Computed values

Task: estimate the r2SCAN+rVV10 result for α-cristobalite SiO2(101), reconstructed and bearing NH2, with 3.7 HF nm⁻² adsorbed (1.63 nm^2 surface supercell) (remark: the surface is metastable, as it has a lower form).
Answer: highest occupied level of the slab's upper half (relative to vacuum) -5.75 eV and lowest unoccupied level of the slab's upper half (relative to vacuum) -0.62 eV